Computed values

optB88-vdW//r2SCAN+rVV10 predicts that the reaction BuCHCH2 → C6H11* + H* (by C-H scission, on the surface's metal atoms; BuCHCH2 = 1-hexene) on bare TiN(100) (1.16 nm² cell) (remark: r2SCAN+rVV10 missed its lab check on barriers) has an apparent activation energy relative to the separated reactants of 0.52 eV. transition-state theory on optB88-vdW//r2SCAN+rVV10 gives MoO2Cl2 adsorbed on a full inhibitor layer of pivalic acid (bound by tBuCOOH + NH2* → C5H9O2* + NH3; 3.4 per nm²), less one molecule per cell, on amorphous Si3N4 with 4.3 NH2 and 4.3 NH per nm² (1.16 nm² cell, gas at 10 Pa) (remark: not checked against measurements; one patch of a glass that a learned potential made; the slab has a lower form; with estimated vibrations) a log₁₀ of the equilibrium fractional surface coverage of the undissociated molecule at 400 °C, reactions excluded of -6.6. PBEsol + a Boltzmann size-effect model predicts that CrB-type ScSi in Cmcm (averaged over orientations, single crystal with fully diffuse surfaces) (remark: not checked against measurements; its bulk resistivity comes from a calculation that missed its lab check) has a resistivity at 295 K for a film thickness of 5 nm of 54.5 μΩ cm, a resistivity at 295 K for a film thickness of 10 nm of 41.0 μΩ cm, a resistivity at 295 K for a film thickness of 20 nm of 33.9 μΩ cm and a resistivity at 295 K for a film thickness of 50 nm of 29.7 μΩ cm. PBE0-D3(BJ) on r2SCAN+rVV10 geometries gives one H2 molecule in amorphous SiO2 with one OH group to six Si (modelled as Si36O75H6) (at one cell's bottleneck, in a ring of 12 Si and 12 O atoms, centred 2.43 Å from the nearest atom of the undisturbed glass, closest contact H to O 2.40 Å) (remark: not checked against measurements; the glass is a bond-switching model) a permeation activation energy EP (maximum along the most favorable pathway through the glass, measured from the free gas) of 0.04 eV and an overall diffusion barrier along the optimal minimum-energy path (MEP) through the glass, referenced to the lowest-energy site of 0.20 eV. r2SCAN gives a stack of monoclinic HfO2(001) between TaC(001) electrodes (interface 2) (remark: one small model of the interface; the same calculation in HSE06 failed its lab check) a SBH for electrons at the metal/oxide contact of 0.68 eV. r2SCAN predicts that the (21-30) 180° domain wall in wurtzite GaN (an IDB* with a kink every 2½ cells, whose step moves those kinks, at +1% biaxial strain across the polar axis) (remark: not checked against measurements) has a domain wall formation energy (DWE) of 345.3 mJ/m², a domain-wall motion barrier per unit wall area of 193.0 mJ/m² and a ΔP between the adjacent domains of 259.6 μC cm⁻². rev-vdW-DF2//r2SCAN+rVV10 predicts that Hf(NEt2)4 adsorbed on hydroxylated monoclinic ZrO2(-111), with 4.5 bridging OH per nm² (coverage 0.56 per nm², reacted: HfC16H41N4 (with H from the surface, on O)) (remark: not checked against measurements; other products may be lower) has a reactive adsorption energy from the gas (negative if exothermic) of -1.80 eV. PBEsol gives tetragonal (P42/nmc) Hf0.5Zr0.5O2 with Yb on 12.5% of the cation sites and compensating vacancies on 3.12% of the O sites (stress-free, one quasi-random Hf14Zr14Yb4O62 cell) (remark: the same calculation in r2SCAN+rVV10 missed its lab check; the tetragonal cell is distorted, and is tetragonal only on average) a mean static dielectric constant at fixed strain of 33.7, a smallest principal static relative permittivity, strain-clamped of 24.8, an intermediate principal static dielectric constant (strain-clamped) of 37.2 and an ε_max^S (static, largest principal value) of 39.1.